crystal; symmetry; system; method; result
Y3O4Cl; Cmcm, no. 63; -; HSE06; "theoretical widest gap near the Fermi level 5.749 eV; theoretical gap between filled and empty levels 5.749 eV"
brownmillerite Ca2Al2O5; -; Ag_Al center (4-fold site), 1/8 substitution; HSE06; "theoretical widest gap near the Fermi level 4.193 eV; theoretical gap between filled and empty levels 0.630 eV; net spin moment of the cell 0.000 μB; largest spin moment on one atom 0.096 μB"
InGa3P3Sb; Pmm2, no. 25; As_Sb center, 1/4 substitution; r2SCANh; "theoretical widest gap near the Fermi level 0.996 eV; theoretical gap between filled and empty levels 0.996 eV"
Si6Ge5Sn; P-4m2, no. 115; Sb_Ge center (site 3 of 3), 1/20 substitution; HSE06; "theoretical widest gap near the Fermi level 0.658 eV; theoretical gap between filled and empty levels 0.000 eV"
GaAlS2Se; Cm, no. 8; -; LDA; "theoretical widest gap near the Fermi level 1.670 eV; theoretical gap between filled and empty levels 1.670 eV"
WMoSe2Te2; Pmm2; -; HSE06+D3(BJ); "theoretical widest gap near the Fermi level 1.151 eV; theoretical gap between filled and empty levels 1.151 eV"
InGa7Sb8; Fmm2; Al substituting for Ga (site 3 of 3), 14.3% Al; r2SCAN+rVV10; "theoretical widest gap near the Fermi level 0.559 eV; theoretical gap between filled and empty levels 0.559 eV"
Cd6SSe2Te3; Pmm2, no. 25; -; GW (G0W0 from r2SCAN); "theoretical widest gap near the Fermi level 1.304 eV; theoretical gap between filled and empty levels 1.304 eV"